TiRh3In2 (space group P4/mmm) by AM05 → mean density of states in a window of roughly ±0.2 eV centred on EF 0.496 states/eV per atom
ZnBeSe2 (space group R-3m, no. 166) by DFT (PBEsol) → mean density of states in a window of roughly ±0.2 eV centred on EF 0.221 states/eV per atom, mean carrier speed at the Fermi energy 4.441 10⁵ m/s
LaIr2Al3 (space group P6/mmm) by DFT (r2SCAN) → mean density of states in a window of roughly ±0.2 eV centred on EF 0.522 states/eV per atom, direction-averaged Drude plasma frequency 4.920 eV, unscreened plasma energy in the basal plane 3.136 eV, free-carrier plasma energy in the c direction 7.277 eV, mean ρ0 × λ over crystal directions 15.17 10⁻¹⁶ Ω m², ρλ perpendicular to the c-axis 31.41 10⁻¹⁶ Ω m²
Al3Ag2Ta (space group P4mm, no. 99) by MS-B86bl → mean density of states in a window of roughly ±0.2 eV centred on EF 0.424 states/eV per atom